Computed values

* hexagonal Sc3NiGa3Ge2 [P-62m], (10-10) slab, film 11.4 angstroms in thickness: DFT-HSE06 WF 3.59 eV